Computed values

| Formula | System | Functional | Remark | Length of the Ru–H bond [angstrom] | Shortest Ru–Al bond length [angstrom] | max. Ru-Al bond distance [angstrom] | Minimum bond distance r_min(Ru–Ru) [angstrom] | Maximum Ru–Ru bond length [angstrom] | Surface–adsorbate Ru–C bond length [angstrom] |
|---|---|---|---|---|---|---|---|---|---|
| clean RuAl(110) | surface Ru atom (bonded to H, 6 Al and 4 Ru, and to C and Ru of the adsorbate; 0.2 Å above the adsorbate-free surface's top heavy atom) beside intact adsorbed (2,4-dimethylpentadienyl)(ethylcyclopentadienyl)ruthenium, areal coverage of 1.00 per square nanometer | r2SCAN+rVV10 | partly dissociated, with a bond stretched by over 18% | 1.78 | 2.53 | 2.69 | 2.93 | 3.17 | 2.22 |